Relaxed structures from a DFT study of a Ge vacancy near the interface of SiO2 on Si0.75Ge0.25(001) strained to Si

They can include metastable forms and reference structures, such as a clean host or a free molecule. Learned potentials proposed many of the starting structures, and made any amorphous part.

A periodic cell (Ge39H12O138Si226, charge -1, net moment 1 μB), relaxed in HSE06:
415
Lattice="10.8886 10.8886 0 -10.8886 10.8886 0 0.5327 0.1803 30.2467" pbc="T T T"
O -8.052 8.198 0.172
O 2.793 8.242 0.158
O -2.557 2.722 0.268
O -2.652 13.694 0.405
Si 1.656 7.13 0.603
Si -6.938 9.323 0.649
Si 3.909 9.371 0.625
Si 1.673 17.999 0.608
Si -9.573 12.178 0.727
Si 1.235 12.238 0.736
Si -6.42 15.02 0.721
Si 4.419 15.004 0.667
Si -1.435 3.786 0.848
Si -3.419 7.392 0.791
Si -1.756 9.156 0.772
Si 7.265 12.46 0.785
Si -1.72 20.01 0.773
Si -3.396 18.276 0.853
Si -3.734 12.595 0.988
Si -1.687 14.829 1.116
Si 2.83 5.445 1.829
Si 5.573 8.249 1.901
Si 2.823 16.307 1.861
Si -2.555 5.528 1.985
Si -5.296 8.205 1.962
Si 0.089 8.225 1.975
Si -8.052 10.918 1.988
Si 2.792 10.966 1.976
Si 0.101 19.076 1.981
Si -2.625 10.881 2.135
Si 8.316 10.863 2.111
Si 5.691 13.649 2.073
Si 0.072 2.619 2.178
Si -0.013 13.575 2.191
Si -5.196 13.918 2.432
Si -2.934 16.488 2.377
Si 4.34 6.692 3.197
Si 1.543 4.072 3.303
Si -6.677 6.776 3.265
Si -9.406 9.536 3.347
Si 1.532 9.506 3.339
Si -6.686 12.312 3.325
Si 4.213 12.293 3.329
Si 1.502 14.968 3.328
Si -3.878 4.149 3.403
Si -1.173 6.809 3.379
Si -4.031 9.545 3.433
Si 6.87 9.55 3.395
Si -1.215 17.715 3.394
Si -1.258 12.164 3.529
Si 9.637 12.183 3.52
Si -4.927 16.007 4.067
Si 2.97 8.089 4.622
Ge 0.173 5.406 4.739
Si -8.015 8.159 4.665
Si -2.581 8.176 4.716
Si -7.993 13.648 4.722
Si 2.878 13.649 4.711
Ge 5.544 16.335 4.742
Si -2.579 19.093 4.728
Si -2.562 2.758 4.782
Ge 0.17 10.788 4.822
Ge -5.394 10.913 4.784
Ge 5.521 10.904 4.771
Si -2.601 13.583 4.792
Ge 0.128 16.307 4.753
Ge 0.143 21.711 4.832
Si -6.46 15.007 5.884
Ge -3.971 17.531 5.893
Ge -3.934 6.829 6.148
Ge 1.598 6.801 6.104
Si -6.728 9.491 6.133
Si 4.193 9.459 6.108
Ge -9.357 12.287 6.148
Ge 1.539 12.26 6.141
Si -1.233 14.92 6.138
Si 4.201 14.965 6.147
Ge 1.535 17.704 6.129
Si -1.199 4.061 6.162
Si -1.243 9.457 6.173
Ge -3.948 12.247 6.19
Ge 6.94 12.29 6.163
Si -1.266 20.379 6.188
Si 3.021 5.386 7.395
Si 5.596 8.076 7.397
Si -2.589 16.305 7.449
Si 0.14 2.723 7.548
Si -2.563 5.416 7.508
Si 0.158 8.125 7.498
Si -5.34 8.188 7.522
Si -2.565 10.843 7.543
Si 2.879 10.835 7.501
Si -8.033 10.865 7.521
Si 8.307 10.883 7.537
Si 0.131 13.595 7.529
Si 5.558 13.64 7.533
Si -5.336 13.661 7.476
Si 2.878 16.323 7.536
Si 0.12 19.039 7.519
Si 1.603 4.062 8.8
Si 4.237 6.8 8.835
Si 6.931 9.46 8.806
Si 4.2 12.247 8.839
Si -6.681 12.279 8.822
Si -3.92 14.951 8.842
Si -1.245 17.658 8.83
Si -1.208 6.78 8.852
Si -3.951 9.507 8.885
Si 1.504 9.49 8.856
Si -1.24 12.245 8.893
Si 9.645 12.261 8.903
Si 1.523 14.934 8.869
Si 6.966 14.959 8.878
Si 4.209 17.712 8.897
Si 1.489 20.391 8.868
Ge 0.179 5.386 10.203
Si -2.571 8.135 10.204
Si 2.877 8.164 10.226
Ge -5.346 10.913 10.232
Ge 5.55 10.861 10.204
Si -7.986 13.614 10.234
Si 2.893 13.601 10.244
Ge -5.291 16.309 10.239
Ge 0.118 16.283 10.232
Si -2.584 19.026 10.184
Ge 0.127 10.842 10.259
Si -2.586 13.622 10.263
Si 8.307 13.624 10.28
Ge 5.587 16.317 10.265
Si 2.853 19.079 10.264
Ge 0.117 21.74 10.269
Si -1.199 4.062 11.65
Ge 1.532 6.778 11.646
Si -1.275 9.461 11.614
Si 4.177 9.546 11.632
Si -6.712 9.568 11.646
Ge -9.342 12.25 11.644
Si -6.649 14.946 11.649
Si -1.286 20.346 11.606
Ge -3.901 6.814 11.678
Ge 1.543 12.238 11.652
Ge -3.986 12.292 11.687
Ge 6.895 12.271 11.667
Si -1.227 14.941 11.666
Si 4.228 14.939 11.656
Ge -3.907 17.701 11.663
Ge 1.512 17.665 11.656
Si 0.159 2.708 13.007
Si 2.932 5.41 13.036
Si 0.06 8.098 12.983
Si -5.332 8.229 12.966
Si 5.555 8.221 12.963
Si -2.647 10.802 12.965
Si 8.237 10.801 12.958
Si 0.154 13.593 13.011
Si 2.922 16.297 13.04
Si 0.048 18.991 12.988
Si -2.531 5.413 13.059
Si -8.02 10.894 13.105
Si 2.873 10.879 13.098
Si -5.353 13.664 13.139
Si 5.535 13.65 13.128
Si -2.547 16.304 13.065
Si -1.265 12.164 14.221
Si 9.618 12.168 14.211
Si 4.267 6.876 14.343
Si 1.432 9.425 14.294
Si 4.267 17.765 14.339
Si 1.428 20.321 14.292
Si 1.565 4.037 14.366
Si -4.006 9.51 14.401
Si 6.878 9.513 14.392
Si 1.558 14.924 14.374
Si -1.245 6.796 14.466
Si -6.709 12.299 14.536
Si 4.178 12.294 14.53
Si -3.908 15.012 14.471
Si 6.986 15.005 14.456
Si -1.249 17.682 14.467
Si 0.011 10.74 15.569
Si 10.897 10.751 15.562
Si 2.809 8.145 15.684
Si -2.509 13.522 15.659
Si 8.376 13.522 15.656
Si 2.809 19.037 15.677
Ge 0.213 5.401 15.759
Ge -5.112 5.731 15.811
Ge 5.772 5.736 15.818
Si -2.642 8.191 15.794
Si 8.249 8.202 15.78
Ge 0.207 16.29 15.771
Si 3.013 2.961 15.922
Ge -5.306 10.903 15.876
Ge 5.582 10.905 15.874
Si 3.012 13.843 15.922
O 1.047 0.875 16.321
O 1.052 11.747 16.331
Si -0.823 3.627 16.925
Si -0.817 14.504 16.934
Si 9.401 9.747 17.048
Si 4.205 15.479 17.048
Si 4.204 4.594 17.054
Si 1.806 6.556 17.091
Si -6.928 9.602 17.072
Si 3.963 9.604 17.071
Si -1.487 9.735 17.059
Si -3.586 12.045 17.115
Si 7.297 12.05 17.119
Si 1.81 17.452 17.09
Si 0.791 2.025 17.432
O 2.301 2.629 17.421
Si 0.797 12.899 17.438
O 2.306 13.508 17.422
Ge -3.972 7.163 17.516
Ge 6.922 7.176 17.493
O 3.022 5.595 17.62
O -2.518 10.899 17.613
O 8.368 10.905 17.612
O 3.026 16.485 17.612
H -7.865 10.535 17.754
H 3.029 10.536 17.759
H -1.281 4.026 18.267
O -5.868 14.865 18.32
H -1.268 14.892 18.282
O 5.022 14.869 18.318
O 1.07 7.179 18.403
O -0.905 8.947 18.377
O -4.075 12.912 18.409
O 6.808 12.913 18.417
O 1.094 18.093 18.405
O -0.896 19.847 18.359
Si -5.58 8.558 18.624
Si 5.323 8.567 18.613
O 0.289 1.292 18.782
O 0.298 12.167 18.791
Si -0.269 7.669 19.149
Si -4.568 14.297 19.082
Si 6.31 14.294 19.095
O -3.345 15.369 19.143
Si -0.261 18.571 19.133
O -3.352 4.472 19.176
O -1.324 6.429 19.233
O -1.302 17.318 19.18
Si -2.899 6.023 19.425
Si -2.88 16.92 19.37
O -4.99 9.853 19.465
O 5.913 9.862 19.452
O -6.175 7.547 19.783
O 4.733 7.553 19.771
Si 0.024 1.292 20.368
Si 0.017 12.157 20.374
O 0.171 8.166 20.623
O -5.047 13.995 20.578
O 5.812 13.998 20.588
O 0.143 19.072 20.616
O -1.571 12.089 20.745
O 9.328 12.129 20.752
O 0.677 2.64 20.935
Si 5.629 10.426 20.947
O -10.2 10.815 20.947
O -3.162 6.3 21.02
Si -5.273 10.416 20.96
O 0.689 10.8 20.963
O -6.25 11.695 21.027
O 4.627 11.687 21.012
O 0.654 13.509 20.953
O -3.138 17.226 20.958
O -7.623 13.891 21.255
O 3.237 13.869 21.273
Si -6.354 7.686 21.392
Si 4.565 7.69 21.381
O 7.03 10.926 21.544
Si 4.698 13.239 21.466
Si -6.169 13.253 21.461
Si 0.038 9.454 21.587
O -3.862 10.885 21.565
Si 0.029 20.365 21.578
O 1.601 4.99 21.691
O 1.58 15.86 21.704
Si 1.796 3.372 21.828
O 3.05 7.284 21.761
O -5.992 9.218 21.79
O 4.936 9.219 21.785
O -1.546 9.711 21.823
O 9.341 9.754 21.835
Si -2.309 11.136 21.841
Si 8.579 11.18 21.843
Si 1.771 14.244 21.845
O 3.024 18.15 21.772
O -5.385 6.707 22.222
O 5.541 6.705 22.196
Si -3.854 17.027 22.402
Si -3.898 6.14 22.464
Si 2.334 6.105 22.604
Si 2.296 16.984 22.62
O -3.896 15.473 22.864
O -3.977 4.6 22.971
O 0.762 9.181 22.993
O -5.657 13.445 22.985
O 5.203 13.415 22.991
O 0.764 20.09 22.977
O 1.555 2.827 23.324
O -2.17 11.807 23.292
O 8.693 11.864 23.291
O 1.523 13.701 23.344
O 3.473 5.291 23.41
O 3.391 16.171 23.484
O -3.205 7.016 23.642
O -3.147 17.878 23.584
O 1.329 6.737 23.69
O 1.265 17.63 23.669
Si -4.669 14.415 23.825
Si 6.134 14.391 23.886
H 2.002 3.23 24.073
H 1.841 14.181 24.108
Si 0.646 8.11 24.192
Si 0.641 19.025 24.18
O -0.888 7.801 24.505
O -0.89 18.751 24.528
Si -2.779 12.125 24.743
O -3.651 13.481 24.652
O 7.161 13.458 24.708
Si 8.067 12.119 24.75
Si 3.939 5.123 24.936
O -5.532 15.255 24.904
Si -2.307 18.149 24.942
Si -2.322 7.285 24.976
O 5.206 15.161 24.965
Si 3.883 16.078 25.011
O 7.181 10.819 25.185
O -3.681 10.868 25.25
O 1.346 8.692 25.504
O 1.391 19.588 25.47
O 2.783 4.187 25.589
O 4.074 6.565 25.629
O 4.211 17.553 25.567
O -1.522 12.387 25.717
O 9.319 12.382 25.737
O -2.133 16.742 25.735
O -2.175 5.878 25.776
O 2.656 15.394 25.828
O 7.909 8.372 25.913
O -2.925 8.435 25.96
O 5.411 8.853 26.013
O -5.416 8.948 26.142
H -8.018 10.634 26.132
H 2.841 10.629 26.131
Si 6.861 9.576 26.187
Si -3.956 9.65 26.289
O 0.778 2.701 26.436
O 0.773 13.63 26.399
Si -6.311 7.728 26.734
Si 4.528 7.676 26.717
Si -8.74 9.474 26.668
Si 2.129 9.472 26.683
Si -0.734 2.268 26.877
Si 2.048 3.588 26.899
Si -0.722 13.172 26.869
Si 1.988 14.508 27.008
O -1.522 3.655 27.204
Si -1.918 5.23 27.239
O -1.538 14.535 27.217
Si -1.911 16.118 27.216
O -7.671 8.404 27.292
O 3.205 8.406 27.3
O 3.147 13.541 27.573
O 6.921 10.21 27.679
O -7.766 13.571 27.688
O -5.6 15.087 27.71
O 5.297 15.098 27.692
O 1.612 4.831 27.816
O 5.375 6.871 27.848
O 1.067 9.996 27.787
O -3.858 10.315 27.778
O 1.068 20.879 27.753
O -0.711 6.07 27.94
O -5.496 6.88 27.857
O -0.678 16.939 27.895
O -5.513 12.373 28.002
O 5.406 12.391 27.976
O -3.288 16.312 28.029
O -3.283 5.398 28.078
O -0.554 12.117 28.091
O 10.315 12.093 28.092
O 1.442 15.422 28.213
Si -6.292 13.751 28.329
Si 4.588 13.751 28.267
Si -4.854 16.373 28.387
Si 6.032 16.374 28.387
Si 6.151 11.162 28.739
Si 0.573 5.57 28.801
Si 0.12 10.818 28.808
Si 11.024 10.804 28.795
Si -4.725 11.214 28.83
Si 0.457 16.469 28.96
O -0.98 9.804 29.439
O 9.945 9.78 29.442
O 1.376 6.769 29.518
O 5.064 10.262 29.528
O 1.409 17.656 29.506
H -3.162 7.335 29.603
O -5.769 10.208 29.556
O 7.216 11.844 29.731
H -3.053 18.088 29.678
O 0.019 4.492 29.855
O -3.84 12.005 29.924
O -6.35 14.003 29.927
O 4.427 14.035 29.852
H 2.359 13.354 30.024
O -5.053 16.254 29.993
O 5.799 16.261 29.988
H 2.443 2.44 30.055
O -9.886 11.303 30.052
O 0.954 11.31 30.091
O -0.341 15.796 30.178

A periodic cell (Ge39H12O138Si226, charge -2), relaxed in HSE06:
415
Lattice="10.8886 10.8886 0 -10.8886 10.8886 0 0.5327 0.1803 30.2467" pbc="T T T"
O -8.056 8.19 0.173
O 2.79 8.238 0.158
O -2.559 2.718 0.281
O -2.649 13.679 0.384
Si 1.651 7.13 0.619
Si 1.667 17.993 0.615
Si -6.946 9.319 0.652
Si 3.916 9.348 0.651
Si -9.587 12.167 0.729
Si -6.487 15.008 0.669
Si 4.416 15.001 0.675
Si -3.412 7.414 0.812
Si -1.752 9.191 0.814
Si 1.235 12.239 0.774
Si 7.265 12.452 0.794
Si -3.408 18.265 0.841
Si -1.731 19.995 0.771
Si -1.437 3.784 0.86
Si -3.751 12.597 0.966
Si -1.669 14.806 1.09
Si 2.833 5.454 1.835
Si 5.564 8.203 1.932
Si 2.816 16.301 1.869
Si -2.551 5.535 1.993
Si -5.301 8.213 1.973
Si 0.094 8.24 1.99
Si -8.061 10.91 1.99
Si 2.794 10.953 1.992
Si 0.088 19.06 1.988
Si 8.309 10.846 2.117
Si 5.689 13.645 2.08
Si 0.073 2.616 2.186
Si -2.639 10.925 2.166
Si -0.04 13.556 2.222
Si -5.262 13.913 2.33
Si -2.91 16.462 2.327
Si 4.416 6.584 3.248
Si 1.551 4.07 3.304
Si -6.681 6.775 3.269
Si -9.414 9.526 3.346
Si -6.692 12.308 3.316
Si 4.212 12.287 3.341
Si 1.487 14.963 3.335
Si -3.876 4.149 3.405
Si -1.168 6.815 3.389
Si 1.515 9.525 3.371
Si 6.87 9.524 3.403
Si -4.039 9.56 3.442
Si -1.229 17.696 3.404
Si 9.635 12.171 3.519
Si -1.387 12.296 3.61
Si -4.728 15.742 4.014
Si 2.995 8.066 4.6
Ge 0.183 5.407 4.741
Si -8.013 8.162 4.671
Si -2.579 8.188 4.718
Si -7.982 13.647 4.725
Si 2.871 13.645 4.717
Ge 5.544 16.335 4.745
Si -2.559 2.753 4.782
Ge -5.376 10.947 4.8
Ge 0.102 10.854 4.805
Ge 5.524 10.891 4.774
Si -2.794 13.85 4.77
Ge 0.113 16.291 4.774
Si -2.589 19.068 4.75
Ge 0.143 21.703 4.837
Si -6.408 14.97 5.879
Ge -3.98 17.472 5.885
Ge -3.931 6.832 6.146
Ge 1.622 6.796 6.099
Si 4.201 9.436 6.106
Si -6.717 9.506 6.128
Ge -9.351 12.283 6.142
Ge 1.532 12.253 6.146
Si 4.2 14.962 6.148
Ge 1.533 17.701 6.128
Si -1.192 4.059 6.159
Si -1.236 9.466 6.177
Ge -3.902 12.291 6.187
Ge 6.942 12.282 6.162
Si -1.238 14.898 6.174
Si -1.266 20.368 6.186
Si 3.056 5.371 7.374
Si 5.623 8.059 7.387
Si 0.15 2.721 7.544
Si -2.558 5.416 7.504
Si 0.172 8.122 7.486
Si -5.336 8.194 7.52
Si 2.884 10.823 7.489
Si -8.029 10.865 7.525
Si -2.563 10.853 7.538
Si 8.314 10.878 7.537
Si -5.331 13.635 7.503
Si 0.144 13.597 7.544
Si 5.561 13.636 7.531
Si -2.569 16.319 7.473
Si 2.88 16.324 7.537
Si 0.123 19.036 7.525
Si 1.623 4.062 8.788
Si -1.198 6.781 8.844
Si 4.254 6.793 8.827
Si 6.936 9.455 8.804
Si 4.201 12.24 8.833
Si -6.678 12.268 8.84
Si -3.909 14.95 8.846
Si -3.942 9.512 8.882
Si 1.513 9.484 8.854
Si -1.229 12.24 8.899
Si 9.652 12.26 8.9
Si 1.534 14.932 8.879
Si 6.971 14.957 8.874
Si -1.235 17.661 8.852
Si 4.214 17.715 8.894
Si 1.494 20.389 8.869
Ge 0.192 5.383 10.192
Si -2.564 8.135 10.198
Si 2.89 8.156 10.219
Ge -5.34 10.903 10.241
Ge 5.557 10.859 10.199
Si -7.983 13.612 10.239
Si 2.905 13.599 10.245
Ge -5.283 16.305 10.24
Ge 0.131 16.283 10.242
Si -2.577 19.032 10.193
Ge 0.137 10.835 10.259
Si -2.578 13.619 10.266
Si 8.314 13.624 10.277
Ge 5.593 16.318 10.261
Si 2.859 19.078 10.266
Ge 0.122 21.74 10.269
Si -1.188 4.062 11.643
Ge 1.541 6.775 11.641
Si -1.266 9.457 11.613
Si 4.184 9.542 11.628
Ge -9.338 12.25 11.647
Si -1.28 20.35 11.612
Ge -3.892 6.813 11.673
Si -6.706 9.562 11.652
Ge 1.552 12.235 11.651
Ge -3.979 12.29 11.689
Ge 6.899 12.27 11.663
Si -6.643 14.945 11.651
Si -1.219 14.938 11.669
Si 4.239 14.937 11.657
Ge -3.901 17.699 11.665
Ge 1.523 17.664 11.662
Si 0.162 2.708 13.009
Si 2.937 5.408 13.037
Si 0.068 8.094 12.981
Si -5.325 8.223 12.967
Si 5.561 8.22 12.963
Si -2.639 10.799 12.964
Si 8.242 10.804 12.96
Si 0.162 13.589 13.01
Si 2.932 16.295 13.043
Si 0.056 18.991 12.989
Si -2.522 5.411 13.055
Si -8.015 10.893 13.106
Si 2.881 10.876 13.096
Si -5.347 13.662 13.139
Si 5.545 13.65 13.129
Si -2.54 16.302 13.065
Si -1.258 12.161 14.221
Si 9.622 12.17 14.214
Si 4.271 6.876 14.342
Si 1.439 9.423 14.293
Si 4.275 17.762 14.342
Si 1.433 20.32 14.293
Si 1.57 4.036 14.369
Si -4 9.507 14.398
Si 6.883 9.513 14.391
Si 1.566 14.921 14.373
Si -1.237 6.793 14.464
Si -6.704 12.299 14.537
Si 4.186 12.292 14.528
Si -3.902 15.01 14.47
Si 6.996 15.004 14.455
Si -1.242 17.681 14.466
Si 0.017 10.737 15.569
Si 10.902 10.751 15.561
Si 2.814 8.143 15.686
Si -2.503 13.519 15.658
Si 8.382 13.522 15.662
Si 2.814 19.034 15.677
Ge 0.218 5.401 15.762
Ge -5.104 5.727 15.811
Ge 5.776 5.733 15.815
Si -2.635 8.188 15.791
Si 8.258 8.201 15.778
Ge 0.215 16.288 15.769
Si 3.017 2.958 15.924
Ge -5.299 10.902 15.874
Ge 5.589 10.905 15.873
Si 3.018 13.841 15.921
O 1.054 0.874 16.32
O 1.059 11.739 16.34
Si -0.816 3.626 16.93
Si -0.81 14.502 16.932
Si 9.407 9.746 17.047
Si 4.211 15.476 17.046
Si 4.207 4.594 17.053
Si 1.811 6.557 17.094
Si -6.921 9.601 17.069
Si 3.969 9.605 17.07
Si -1.481 9.733 17.055
Si -3.58 12.042 17.113
Si 7.303 12.048 17.121
Si 1.817 17.448 17.09
Si 0.796 2.022 17.43
O 2.307 2.626 17.426
Si 0.803 12.899 17.437
O 2.313 13.505 17.423
Ge -3.966 7.161 17.512
Ge 6.929 7.174 17.489
O 3.027 5.594 17.625
O -2.511 10.896 17.614
O 8.374 10.902 17.616
O 3.034 16.483 17.613
H -7.855 10.532 17.758
H 3.039 10.533 17.766
H -1.269 4.021 18.276
O -5.864 14.863 18.32
H -1.258 14.889 18.282
O 5.027 14.864 18.317
O 1.077 7.179 18.41
O -0.9 8.946 18.375
O -4.07 12.909 18.409
O 6.814 12.909 18.423
O 1.099 18.086 18.408
O -0.889 19.845 18.36
Si -5.574 8.556 18.618
Si 5.333 8.567 18.606
O 0.29 1.28 18.776
O 0.304 12.173 18.795
Si -0.265 7.669 19.149
Si -4.563 14.294 19.077
Si 6.315 14.293 19.093
O -3.34 15.366 19.142
Si -0.256 18.568 19.132
O -3.347 4.471 19.176
O -1.319 6.428 19.233
O -1.3 17.317 19.186
Si -2.895 6.023 19.419
O 5.922 9.862 19.45
Si -2.879 16.919 19.369
O -4.984 9.85 19.462
O -6.171 7.548 19.78
O 4.745 7.554 19.767
Si 0.025 1.288 20.361
Si 0.015 12.163 20.375
O 0.166 8.17 20.625
O -5.044 13.992 20.575
O 5.815 14 20.587
O 0.15 19.07 20.616
O -1.573 12.096 20.744
O 9.33 12.128 20.752
O 0.678 2.642 20.918
Si 5.632 10.428 20.941
O -10.199 10.816 20.95
O -3.16 6.303 21.015
Si -5.274 10.419 20.953
O 0.684 10.805 20.966
O -6.257 11.695 21.014
O 4.628 11.689 21.004
O 0.649 13.514 20.96
O -3.142 17.219 20.957
O -7.625 13.895 21.241
O 3.236 13.87 21.265
Si -6.352 7.688 21.388
Si 4.568 7.694 21.373
Si -6.172 13.252 21.45
O 7.031 10.931 21.543
Si 4.697 13.24 21.46
Si 0.03 9.458 21.587
O -3.868 10.896 21.56
Si 0.03 20.363 21.576
O 1.597 4.998 21.66
O 3.048 7.294 21.743
O 1.582 15.865 21.699
Si 1.794 3.38 21.809
O -5.991 9.221 21.786
O 4.937 9.223 21.779
O -1.554 9.719 21.82
O 9.34 9.75 21.826
Si -2.315 11.145 21.838
Si 8.581 11.177 21.841
Si 1.773 14.248 21.844
O 3.026 18.156 21.767
O -5.383 6.71 22.218
O 5.539 6.71 22.196
Si -3.858 17.025 22.401
Si -3.896 6.138 22.457
Si 2.328 6.112 22.578
Si 2.299 16.988 22.615
O -3.908 15.471 22.867
O -3.975 4.595 22.955
O 0.75 9.187 22.995
O -5.666 13.438 22.976
O 5.198 13.415 22.987
O 0.761 20.09 22.978
O 1.547 2.844 23.306
O -2.18 11.816 23.289
O 8.699 11.853 23.293
O 1.534 13.71 23.345
O 3.465 5.292 23.379
O 3.401 16.173 23.469
O -3.204 7.006 23.64
O -3.145 17.875 23.58
O 1.323 6.739 23.665
O 1.271 17.631 23.667
Si -4.686 14.411 23.823
Si 6.137 14.39 23.875
H 1.974 3.263 24.059
H 1.866 14.184 24.107
Si 0.641 8.106 24.186
Si 0.64 19.024 24.181
O -0.89 7.788 24.502
O -0.891 18.748 24.527
Si -2.791 12.125 24.743
Si 8.064 12.112 24.748
O -3.672 13.477 24.654
O 7.163 13.454 24.693
Si 3.916 5.134 24.911
O -5.562 15.25 24.89
Si -2.31 18.148 24.941
Si -2.324 7.274 24.976
O 5.218 15.167 24.955
Si 3.884 16.069 24.999
O 7.172 10.817 25.182
O -3.687 10.86 25.241
O 1.345 8.681 25.497
O 1.39 19.589 25.47
O 2.738 4.225 25.561
O 4.059 6.582 25.59
O 4.191 17.542 25.568
O -1.533 12.39 25.713
O 9.308 12.373 25.742
O -2.135 16.741 25.732
O -2.179 5.87 25.779
O 2.659 15.356 25.791
O 7.903 8.373 25.907
O -2.928 8.429 25.952
O 5.404 8.857 26.001
O -5.421 8.932 26.125
H -8.022 10.632 26.139
H 2.821 10.626 26.136
Si 6.854 9.576 26.187
Si -3.965 9.64 26.28
O 0.753 2.716 26.416
O 0.773 13.616 26.397
Si -6.317 7.718 26.731
Si 4.519 7.675 26.696
Si -8.743 9.472 26.673
Si 2.115 9.464 26.686
Si -0.746 2.265 26.88
Si 2.03 3.594 26.874
Si -0.725 13.167 26.867
Si 1.993 14.497 26.993
O -1.544 3.645 27.21
Si -1.921 5.225 27.245
O -1.533 14.535 27.209
Si -1.912 16.117 27.214
O -7.673 8.4 27.291
O 3.2 8.4 27.291
O -7.768 13.548 27.598
O 3.148 13.537 27.574
O 6.913 10.206 27.679
O -5.592 15.065 27.66
O 5.305 15.084 27.692
O 1.619 4.814 27.831
O 5.37 6.851 27.805
O 1.044 9.977 27.782
O -3.871 10.299 27.768
O 1.063 20.873 27.757
O -0.702 6.057 27.932
O -5.501 6.869 27.85
O -0.68 16.942 27.889
O -5.527 12.353 27.977
O 5.395 12.375 27.988
O -3.293 16.302 28.019
O -3.283 5.406 28.084
O -0.561 12.11 28.083
O 10.32 12.089 28.09
O 1.46 15.447 28.17
Si -6.309 13.736 28.272
Si 4.588 13.742 28.275
Si -4.866 16.353 28.356
Si 6.03 16.367 28.391
Si 0.576 5.562 28.811
Si 0.125 10.824 28.816
Si 11.014 10.793 28.802
Si -4.737 11.204 28.819
Si 6.15 11.152 28.754
Si 0.466 16.467 28.944
O 9.931 9.769 29.435
O 1.37 6.764 29.527
O -0.973 9.832 29.476
O 1.406 17.654 29.506
H -3.144 7.359 29.62
O -5.778 10.201 29.552
O 5.08 10.245 29.554
O 7.222 11.846 29.727
H -3.088 18.113 29.658
O 0.008 4.484 29.856
O -3.841 12.001 29.893
O -6.431 14.012 29.855
O 4.427 14.033 29.855
H 2.411 2.414 30.029
O -5.095 16.238 29.952
O 5.793 16.258 29.989
O -9.906 11.283 30.066
O 1.002 11.336 30.056
H 2.356 13.411 30.115
O -0.316 15.747 30.139
